[r²SCAN+U] monoclinic NiMn4O8 [C2/m], temperature: 600 K: median speed (heat carriers along the best direction) = 3.9 km/s, median lifetime (heat carriers along the best direction) = 2.9 ps
[r²SCAN] Sb3O4Cl [P2/c], at 300 K: median speed (heat carriers along the worst direction) = 1.3 km/s, median lifetime (heat carriers along the worst direction) = 7.2 ps
[r²SCAN+rVV10] orthorhombic Ba2ZnSnS5 [Cmc2_1], temperature: 300 K: median speed (heat carriers along the worst direction) = 1.8 km/s, median lifetime (heat carriers along the worst direction) = 27 ps
[r²SCAN+rVV10] triclinic RhPS4 [P-1], temperature: 600 K: median speed (heat carriers along the worst direction) = 1.1 km/s, median lifetime (heat carriers along the worst direction) = 7.8 ps
[r²SCAN] TbCuB5O10 [Ibam], at 300 K: median speed (heat carriers along the best direction) = 2.9 km/s, median lifetime (heat carriers along the best direction) = 4.6 ps
[r²SCAN] orthorhombic KGeON [Pca2_1], temperature: 600 K: median speed (heat carriers along the best direction) = 2.7 km/s, median lifetime (heat carriers along the best direction) = 3.6 ps
[r²SCAN] LaZnSbO [P4/nmm], at 300 K: median speed (heat carriers along the worst direction) = 1.3 km/s, median lifetime (heat carriers along the worst direction) = 19 ps
[r²SCAN+rVV10] Sn2WO5 [P21/c], at 600 K: median speed (heat carriers along the worst direction) = 1.3 km/s, median lifetime (heat carriers along the worst direction) = 5.5 ps